a Si dangling bond (backed by three O) near the interface of SiO2 on Si0.75Ge0.25(001) strained to Si, 3.6 Å into the amorphous SiO2 from interface 2, total charge 0, reaction: Si-H + HCl → Si-Cl + H2 by r2SCAN+rVV10 + transition-state theory with a kT/h prefactor (remark: one path at one site in one model; not checked against measurements) -> log10(k_f/s⁻¹) with zero-point energy correction at 125 °C -5.9, log10(k_f/s⁻¹) with zero-point energy correction at 400 °C 2.0, log10 of the reverse-reaction rate per second with zero-point vibrational energy correction, 125 °C -13.3, log10 of the reverse-reaction rate per second with zero-point vibrational energy correction, 400 °C -2.3